Crystal; Space group; Case; Theory; Remark; Site preference energy favouring this site over Ga on the Ni site, under Si-rich conditions [eV]; Site preference energy favouring this site over interstitial Ga, under Si-rich conditions [eV]
NiSi; Pnma; Ga replacing Si (Ga_Si), MnP type structure, 96-site supercell; r²SCAN; not checked against measurements; 1.83; 3.31